| Crystal | Space group | Theory | Magnetization M [μB/atom] |
|---|---|---|---|
| monoclinic Ac2HAsO2 | Cm, No. 8 | r²SCAN | 0.00 |